DFT results

Ca2ZrSnP3N [Pm] | MACE-MPA-0 (machine-learned potential) | transverse elastic wave velocity in the polycrystal 2.944 km s⁻¹ | θD from the mean sound velocity 358.9 K
SnTa₂O₆ [No. 12] | GGA-PBEsol | transverse elastic wave velocity in the polycrystal 2.504 km s⁻¹ | θD from the mean sound velocity 342.4 K